formula	space group	system	theory	remark	surface energy [J/m2]
ZrCu2Si2	I4/mmm	(100) surface, 7.4 Å film	r2SCAN meta-GGA	-	1.91
W5Mo	C2/m	(100) surface, 18.9 Å film	PET-OMAD-S (machine-learned potential)	-	4.29
KMnVF6	P312	(11-20) surface, 8.2 Å film	WC	doubtful: it includes the strain energy of another functional's geometry	0.54
AuSb	R-3m	(11-20) surface, 6.1 Å film	r2SCAN meta-GGA	-	0.70
hexagonal Al6FeGa2(10-10)	No. 189	film 18.2 angstroms in thickness	MS-B86bl	doubtful: it includes the strain energy of another functional's geometry	0.91
tetragonal AuIn4Pd(101)	No. 123	film 14.9 angstroms in thickness	DFT-LDA	doubtful: it includes the strain energy of another functional's geometry	0.87
tetragonal MoNb5Ti2(100)	No. 139	film 9.1 angstroms in thickness	HSE06 hybrid DFT	doubtful: it includes the strain energy of another functional's geometry	2.17
SrSbS2I	P21/m	(110) surface, 12.6 Å film	r2SCAN meta-GGA	doubtful: the cells may differ in a second way, such as a distortion that only some of them made, so their differences needn't come from the stated change	0.15